DFT results

At the DFT-PBEsol level, zinc-blende GaAs (space group F-43m) (at 1 GPa) shows a mean lattice thermal conductivity at 300 K of 39.60 W/(m K) and a mean lattice thermal conductivity at 300 K with a single isotope of each element of 40.46 W/(m K). Measurements on GaAs (zincblende, F-43m) at ambient pressure find a thermal conductivity of 45 W/(m K) (300 K).

At the DFT-PBEsol level, ZnSe (-2% isotropic strain within the (001) plane) shows a density of 5.464 g/cm³, a mean distance to the nearest neighbour of 2.425 Å, a shortest distance from Zn to its first shell of neighbours of 2.425 Å, a longest distance from Zn to its first shell of neighbours of 2.425 Å and a strain normal to the (001) plane of 2.375 %. Experiment gives unstrained ZnSe (cubic, F-43m) a density of 5.266 g/cm³ (300 K).

According to PBE+SOC, hcp Zn (space group P63/mmc) has a density of states within about 0.2 eV of the Fermi level of 0.178 states/eV per atom and a mean Fermi velocity of 14.57 10⁵ m/s.

According to DFT (LDA), ordered Zr0.5Ti0.5N (space group P-6m2, No. 187) has an energy of formation of -2.07 eV/atom.